Calculated properties

Pt6SiGe2 (P-6) | PET-OMAD-S (machine-learned potential) (remark: doubtful: the cell and its end members may not have kept one structure) | E_mix (ref. Pt2Ge and Pt2Si, both P-62m): 6.546 meV/atom
hexagonal Pt6Si2Ge (P-6) | PET-OMAD-S (machine-learned potential) (remark: doubtful: the cell and its end members may not have kept one structure) | E_mix (ref. Pt2Ge and Pt2Si, both P-62m): -6.722 meV/atom